Computed values

HSE06 gives CaGa2N2 [R-3m, rhombohedral] a magnetic moment of 0.00 μB/atom. r2SCAN+rVV10 predicts that ThSnCl8 [C2, monoclinic] has a heat of formation of -1.81 eV atom⁻¹. HSE06 predicts that tetragonal perovskite rubidium cadmium fluoride has a computed band-gap energy of 5.28 eV. r2SCAN+rVV10 predicts that BaThBr6 [Pmma, orthorhombic] has a mean atomic volume of 31.0 Å³ per atom.